Crystal & Space group & System & Functional & Remark & Principal ⁷³Ge hyperfine value (smallest in size) [MHz] & Principal ⁷³Ge hyperfine value (middle in size) [MHz] & Principal ⁷³Ge hyperfine value (largest in size) [MHz] \\
\hline
Ge & - & Mn at an interstitial site, at the measured lattice, charge +1, spin 2, about C3v symmetry, nucleus: Ge with 4 Ge at 2.45 to 2.51 Å and 1 Mn at 2.86 Å, 2.86 Å from the atom with the most spin, mean of 3 alike & DFT-HSE06 & the isotropic part lacks core polarization & -2.29 & -2.67 & -4.22 \\
zinc-blende Si₀.₅Ge₀.₅ & #216 & Ni-on-Si substitution, an ordered alloy, charge +1, spin 1/2, about C3v symmetry, nucleus: Ge with 4 Si at 2.40 Å, 6.04 Å from the atom with the most spin, mean of 3 alike & DFT-HSE06 & sensitive to the k-mesh; the isotropic part lacks core polarization & -4.08 & -4.32 & -8.85 \\
α-quartz GeO2 & P3121 & F on O's site next to F on O's site, charge -1, spin 1/2, about C1 symmetry, nucleus: Ge with 3 O at 1.81 to 1.82 Å and 1 Ge at 2.67 Å, 2.67 Å from the atom with the most spin & DFT-HSE06 & this charge is never the stable one; the isotropic part lacks core polarization & -626 & -627 & -653 \\